First-principles data

PBEsol on HSE06 geometries gives a carbon–aluminum defect pair (Cᵢ–Al_Si) in silicon-I (charge 0, spin 1/2, about C2v symmetry, nucleus: Si with 4 Si at 2.34 to 2.36 Å, 5.26 Å from the atom with the most spin, mean of 4 alike) a site spin magnetisation (Voronoi-cell integration) of 0.013 electrons.